Calculated properties

[DFT (r2SCAN)] tetragonal Sc4In2O (001) (I4/mmm), 7.5 Å thick: density of states within about 0.2 eV of the Fermi level = 0.452 states/eV per atom
[DFT-PBEsol] hexagonal FeCo4Pt (10-10) (P6/mmm), 6.9 Å thick: density of states within about 0.2 eV of the Fermi level = 0.973 states/eV per atom, spin polarisation near the Fermi level = -70.30 %, largest spin moment on one atom = 2.710 μB
[DFT-PBEsol] WSi, (101) film, about 11 Å thick, with Al for the outermost Si: density of states within about 0.2 eV of the Fermi level = 0.501 states/eV per atom
[DFT-PBEsol] Mn3N, (11-20) film, about 8 Å thick, with Fe for the outermost Mn: density of states within about 0.2 eV of the Fermi level = 0.978 states/eV per atom, spin polarisation near the Fermi level = -11.59 %, largest spin moment on one atom = 2.515 μB
[DFT (r2SCAN)] YMnAu4, (110)-oriented film, ~8 Å thick, outermost Au replaced by Cu (remark: doubtful): density of states within about 0.2 eV of the Fermi level = 0.519 states/eV per atom, spin polarisation near the Fermi level = -8.26 %
[DFT-PBEsol] tetragonal Pd2CuIn (100) (I4/mmm), 10.1 Å thick (remark: doubtful): density of states within about 0.2 eV of the Fermi level = 0.372 states/eV per atom
[DFT (r2SCAN)] monoclinic Ba3In2Bi4 (C2/m): density of states within about 0.2 eV of the Fermi level = 0.161 states/eV per atom
[HISS+SOC] YRhZn, (10-10)-oriented film, with a thickness of about 12 Å, orientation given in the ordered crystal's own axes: density of states within about 0.2 eV of the Fermi level = 0.300 states/eV per atom
[DFT (LDA)] IrAg2CuAl4 (P3m1), (11-20) surface, 10.5 Å film (remark: doubtful: the cells may differ in a second way, such as a distortion that only some of them made, so their differences needn't come from the stated change): density of states within about 0.2 eV of the Fermi level = 0.349 states/eV per atom
[WC] rhombohedral Sn2AsTe (11-20) (R-3m), 8.4 Å thick: density of states within about 0.2 eV of the Fermi level = 0.348 states/eV per atom
[vdW-DF3-opt2] trigonal Hf3C2N (10-10) (P-3m1), 11.2 Å thick: density of states within about 0.2 eV of the Fermi level = 0.367 states/eV per atom
[DFT (r2SCAN)] tetragonal MgZrPd2 (110) (P4/mmm), 6.8 Å thick: density of states within about 0.2 eV of the Fermi level = 0.479 states/eV per atom
[DFT-PBEsol] tetragonal Pt5Ag (110) (P4/mmm), 5.9 Å thick: density of states within about 0.2 eV of the Fermi level = 1.562 states/eV per atom
[DFT (LDA)] cubic CaInF6 (001) (Fm-3m), 12.9 Å thick: density of states within about 0.2 eV of the Fermi level = 1.869 states/eV per atom
[r2SCAN+rVV10] tetragonal Fe2Al (110) (I41/amd), 5.0 Å thick: density of states within about 0.2 eV of the Fermi level = 0.520 states/eV per atom, spin polarisation near the Fermi level = -42.41 %, largest spin moment on one atom = 2.965 μB
[hybrid DFT (HSE06)] tetragonal Hf3Ge2 (101) (P4/mbm), 8.1 Å thick: density of states within about 0.2 eV of the Fermi level = 0.529 states/eV per atom
[r2SCAN+rVV10] cubic ZrCoNiZn (110) (F-43m), 6.3 Å thick: density of states within about 0.2 eV of the Fermi level = 0.739 states/eV per atom
[DFT (LDA)] orthorhombic SnGeTe3 (010) (Ima2), 18.9 Å thick (remark: doubtful): density of states within about 0.2 eV of the Fermi level = 0.208 states/eV per atom
[DFT (r2SCAN)] monoclinic Fe5Co4Ge (100) (C2/m), 5.7 Å thick: density of states within about 0.2 eV of the Fermi level = 0.638 states/eV per atom, spin polarisation near the Fermi level = -57.03 %, largest spin moment on one atom = 3.198 μB
[hybrid DFT (HSE06)] tetragonal Ti3TaRu4 (110) (P4/mmm), 4.3 Å thick (remark: doubtful): density of states within about 0.2 eV of the Fermi level = 0.458 states/eV per atom
[HISS] rhombohedral Cu3Si2 (10-11) (R-3m), 4.6 Å thick (remark: doubtful): density of states within about 0.2 eV of the Fermi level = 0.209 states/eV per atom
[HISS] monoclinic Ca2ZnGa6 (110) (C2/m), 20.1 Å thick: density of states within about 0.2 eV of the Fermi level = 0.271 states/eV per atom
[DFT (r2SCAN)] tetragonal Zr2Sn (100) (P4/nmm), 10.2 Å thick: density of states within about 0.2 eV of the Fermi level = 1.203 states/eV per atom
[N12] monoclinic In5N2AsSb2 (Cm): density of states within about 0.2 eV of the Fermi level = 0.120 states/eV per atom
[DFT (r2SCAN)] rhombohedral ZnSnSbBi (11-20) (R3m), 6.8 Å thick: density of states within about 0.2 eV of the Fermi level = 0.559 states/eV per atom
[hybrid DFT (HSE06)] hexagonal Zr3RhPd2Al3 (10-10) (P-62m), 6.2 Å thick (remark: doubtful): density of states within about 0.2 eV of the Fermi level = 0.705 states/eV per atom
[DFT-PBEsol] tetragonal YScAgCu (P4mm): density of states within about 0.2 eV of the Fermi level = 0.720 states/eV per atom, mean Fermi velocity = 3.807 10⁵ m/s
[N12] orthorhombic Cr4Ni (010) (Fmmm), 7.7 Å thick: density of states within about 0.2 eV of the Fermi level = 1.270 states/eV per atom
[DFT-PBEsol] tetragonal SrCaAg (110) (I4mm), 10.7 Å thick: density of states within about 0.2 eV of the Fermi level = 0.890 states/eV per atom
[hybrid DFT (HSE06)] orthorhombic BaInAs (001) (Pnma), 9.5 Å thick: density of states within about 0.2 eV of the Fermi level = 0.180 states/eV per atom
[rev-vdW-DF2] tetragonal W2MoGe2Si4 (110) (I4mm), 4.6 Å thick: density of states within about 0.2 eV of the Fermi level = 0.731 states/eV per atom
[DFT-PBEsol] double perovskite SFRO (100) (I4/m), 5.5 Å thick: density of states within about 0.2 eV of the Fermi level = 0.295 states/eV per atom, spin polarisation near the Fermi level = -96.70 %, largest spin moment on one atom = 2.825 μB